Simulation summary

Formula & Space group & Case & Method & Remark & Result & lab value \\
\hline
VSi$_5$C$_6$ & P$\bar{4}$m2 & at 7.5 GPa & PBE & - & near-Fermi-level density of states (DOS, window half-width ≈ 0.4 eV) 0.204 states/eV per atom & - \\
FeCO$_3$ & R$\bar{3}$c & in the unit cell of CoCO$_3$ & LDA & - & near-Fermi-level density of states (DOS, window half-width ≈ 0.2 eV) 0.942 states/eV per atom; degree of spin polarisation around E$_F$ -100 %; largest on-site spin moment 3.538 Bohr magnetons & unstrained FeCO3 (calcite type, R-3c): ordered moment = 5 μB (for Fe, neutron diffraction) \\
NdRh3C & Pm-3m & - & PBEsol & doubtful & near-Fermi-level density of states (DOS, window half-width ≈ 0.2 eV) 0.163 states/eV per atom & - \\
RuCoB$_2$ (ruthenium cobalt boride) & P2$_1$/m & - & SCAN & - & average volume per atom 8.6 Å^3/atom & - \\
9R Li & R-3m & +2% uniaxial strain along [0001], other dimensions held & BLYP & without LO-TO splitting & highest Γ-point phonon frequency 262 cm-1 & - \\
TiMo$_3$N$_4$ (titanium molybdenum nitride) & P$\bar{3}$m1 & +1% biaxial strain parallel to (0001) & LDA & - & cell length a 2.839 Å; lattice constant c 11.04 Å; mass per unit volume 8.444 g/cm3; average nearest-neighbour interatomic distance 2.131 Å; minimum first-shell distance around Ti 2.150 Å; longest Ti bond length in the first coordination shell 2.150 Å & - \\
Hf8O13 & R-3 & - & LDA & - & calculated minimum direct energy gap 0.924 eV & - \\
Au$_2$SrSnO$_4$ (gold strontium tin oxide) & P$\bar{3}$m1 & - & MACE-MPA-0 (machine-learned potential) & - & bulk modulus B 57 GPa & - \\